{"compound": "Rb2AgAuH6", "space_group": "I4/mmm", "method": "HSE06", "calculated Eg (direct) [eV]": 3.200}
{"compound": "potassium hexafluoroantimonate(V)", "space_group": "Fm-3m", "system": "(001) slab, 9.0 Å slab", "method": "HSE06@PBE", "ionization potential (IP) [eV]": 11.6}
{"compound": "Y3Zn2Ga", "space_group": "P4/mmm", "system": "neutral Zn vacancy, cell size N_atoms = 24", "method": "r²SCAN+D3(BJ)", "density of states within about 0.4 eV of the Fermi energy [states/eV per atom]": 0.739}
{"compound": "(100)-oriented TbIr2Si2 surface", "space_group": "I4/mmm", "system": "8.1 Å slab", "method": "PBEsol", "surface energy σ [J/m^2]": 2.3}
{"compound": "NbSiSe", "space_group": "P4/nmm", "system": "Si-site As, substituted fraction x = 1/8", "method": "rVV10", "substitution energy E_sub [eV]": 0.9}
{"compound": "Nb4InC2Se", "space_group": "P-6m2", "method": "PET-OMAD-S (machine-learned potential)", "GH [GPa]": 86.97, "E_VRH [GPa]": 220.7, "elastic stiffness c11 [GPa]": 264.6, "elastic stiffness c12 [GPa]": 83.76, "elastic stiffness c13 [GPa]": 121.2, "elastic stiffness c33 [GPa]": 251.8}
{"compound": "BaRhCu2", "system": "thin (11-20)-oriented layer, approximately 8 Å thick, indexed in the ordered unit cell, with Ni on the outermost Cu sites", "method": "r2SCAN", "magnetic moment [μ_B/atom]": 0.3}
{"compound": "Ag2HgGeSe3Te", "space_group": "Cm", "method": "PBEsol", "volume per atom [Å3/atom]": 27}
{"compound": "zirconium dioxide", "space_group": "Pca21", "system": "Zr-site Cd, 12.5% Cd doping", "experimental value": "undoped ZrO2 (phase not stated): band gap 5.8 eV", "method": "PBEsol", "calculated widest band gap in the vicinity of the Fermi level [eV]": 3.758, "calculated occupied-unoccupied gap [eV]": 0.000}
{"compound": "Ga3P2As", "space_group": "P3m1", "system": "Ga-site Sn (site 2 of 6), substituted fraction x = 1/24", "method": "r2SCAN", "remark": "doubtful: the moment doesn't fit the electron count, so bands are partly filled on this k-mesh", "total spin magnetic moment of the cell [μ_B]": 0.555, "highest spin magnetic moment among all atomic sites [μ_B]": 0.050}
{"compound": "Hf2TiTe6", "space_group": "P-3m1", "system": "neutral Te vacancy (site 2 of 3), 36-atom supercell, referenced to the pure elements", "method": "r²SCAN+D3(BJ)", "energy of formation [eV]": 2.6}
{"compound": "CaGa2Sn", "space_group": "Pnma", "method": "HSE06", "remark": "doubtful: it includes the strain energy of another functional's geometry", "formation energy [eV atom⁻¹]": -0.3}
{"compound": "ordered AgBS0.5Se1.5", "space_group": "P1", "method": "PBEsol", "median of the optical transition energies [eV]": 4.720}
{"compound": "Zr3SeTe5", "space_group": "P3m1", "method": "rVV10", "density of states within about 0.4 eV of the Fermi energy [states/eV per atom]": 0.314}
{"compound": "ordered GaTe0.5Se0.5", "space_group": "P63mc", "method": "HSE06+D3", "volume per atom [Å3/atom]": 28}
{"compound": "HfTa4VC4", "space_group": "P2/m", "system": "C-site B (next to 2 Hf, 3 Ta and 1 V), substituted fraction x = 1/16", "method": "r2SCAN", "unit-cell parameter a [angstrom]": 5.428, "unit-cell edge length b [angstrom]": 3.141, "lattice parameter c [angstrom]": 7.639, "average bond length at the dopant site (6 nearest neighbors) [angstrom]": 2.230, "relative variation of the volume per atom [%]": 0.462}